cassiterite (SnO2), (110) facet, t_film = 6.7 Å; LDA; ionization energy 7.93 eV; vs expt.: SnO2 (P42/mnm): ionisation energy = 7.9 eV
wurtzite AlSb (11-20), t_film = 6.6 Å; HSE06@PBE; ionization energy 5.36 eV; vs expt.: AlSb (F-43m): ionisation energy = 5.2 eV
GaAlNAs (11-20) (space group No. 156), t_film = 3.6 Å; PBE; ionization energy 5.46 eV
In2BrCl, 2D slab; HSE06@PBE (remark: doubtful); ionization energy 5.23 eV
ZrMo2O8 (space group P-3m1), sheet, 1 layer; r²SCAN+D3(BJ); ionization energy 9.20 eV
AlCl3 (space group No. 12), 2D slab, 2 monolayers; PBE+D3(BJ); ionization energy 7.82 eV
KI, (001)-oriented slab, ~11 Å thick, outermost K replaced by Rb; HSE06@PBE; ionization energy 6.17 eV
Sc3Ga2N5 (001) (space group No. 12), t_film = 14.8 Å; PBEsol; ionization energy 5.27 eV
InAlP2 (space group Pmn21), (100) surface, 6.0 Å film; r2SCAN; ionization energy 5.74 eV
Ga2PSb (11-20) (space group No. 160), t_film = 4.1 Å; PBE; ionization energy 5.19 eV
perovskite BaZrS3 (100), t_film = 10.8 Å; AM05; ionization energy 5.59 eV
In2AlSb3 (100) (space group No. 119), t_film = 4.5 Å; PBEsol; ionization energy 4.87 eV
In4Ga4SeS3Te4, sheet; PBE (remark: doubtful); ionization energy 5.41 eV
CdSnPAs (11-20) (space group No. 160), t_film = 4.2 Å; optB88-vdW; ionization energy 5.49 eV
CdHgS2 (11-20) (space group No. 160), t_film = 8.3 Å; HSE06@PBE; ionization energy 6.37 eV
InGaAlN3 (space group Cm), (010) surface, 4.9 Å film; PBE; ionization energy 5.18 eV
InGaSe2 (space group No. 160), 2D slab, layer number N = 1; PBE+D3(BJ) (remark: doubtful); ionization energy 6.05 eV
BN, Sn substituting for B in a sheet, under +1.6% of biaxial strain in its plane, 1 in 16; PBEsol (remark: doubtful); ionization energy 5.33 eV
MgZnSe2 (11-20) (space group No. 156), t_film = 8.3 Å; HSE06@PBE; ionization energy 6.71 eV
GaAlN2 (space group P3m1), (11-20) surface, 9.4 Å film; PBE; ionization energy 5.82 eV
Ga2AlSb3 (100) (space group No. 44), t_film = 4.3 Å; PBEsol; ionization energy 4.96 eV
LiAgTa2Te6 (space group C2/m), (010) surface, 5.5 Å film; PBE; ionization energy 4.45 eV
wurtzite SiGe (11-20) (space group No. 186), H-terminated 3.9 Å slab; PBEsol; ionization energy 5.52 eV
α-MgCl2 (space group R-3m), sheet, 4 layers; r2SCAN; ionization energy 8.44 eV